Computed values

* Na3CeSc2S6 in C2/m: r²SCAN depth of the opposite-spin VBM below the overall VBM 1.96 eV, E_CBM(opposite spin) − E_CBM 0.05 eV
* CoYLiF6 in P42nm: r2SCAN+U depth of the opposite-spin VBM below the overall VBM 0.87 eV, E_CBM(opposite spin) − E_CBM 1.16 eV
* Cs4MnF6 in R-3c: r2SCAN+U depth of the opposite-spin VBM below the overall VBM 2.45 eV, E_CBM(opposite spin) − E_CBM 0.11 eV
* AmNaCs2Br6 in Fm-3m: r2SCAN+rVV10 depth of the opposite-spin VBM below the overall VBM 0.99 eV, E_CBM(opposite spin) − E_CBM 2.65 eV
* MoEuO4F in P21/c: r²SCAN depth of the opposite-spin VBM below the overall VBM 0.23 eV, E_CBM(opposite spin) − E_CBM 3.29 eV
* Ag5Ni2F12 in C2/m: r2SCAN+U depth of the opposite-spin VBM below the overall VBM 0.01 eV, E_CBM(opposite spin) − E_CBM 0.04 eV
* murdochite-type MnNi6O8: r2SCAN+U depth of the opposite-spin VBM below the overall VBM 0.00 eV, E_CBM(opposite spin) − E_CBM 0.91 eV
* EuFrSb in P4/nmm: r2SCAN+rVV10 depth of the opposite-spin VBM below the overall VBM 1.10 eV, E_CBM(opposite spin) − E_CBM 0.08 eV
* ZnMnF6 in P-31c: r2SCAN+U depth of the opposite-spin VBM below the overall VBM 0.01 eV, E_CBM(opposite spin) − E_CBM 0.98 eV
* Rb2Mg3CdF12 in R-3m: r²SCAN depth of the opposite-spin VBM below the overall VBM 0.21 eV, E_CBM(opposite spin) − E_CBM 6.51 eV
* TlMgUCl6 in P-31c: r2SCAN+U depth of the opposite-spin VBM below the overall VBM 2.40 eV, E_CBM(opposite spin) − E_CBM 0.28 eV
* K4VC6N6 in P21/c: r²SCAN depth of the opposite-spin VBM below the overall VBM 0.01 eV, E_CBM(opposite spin) − E_CBM 0.08 eV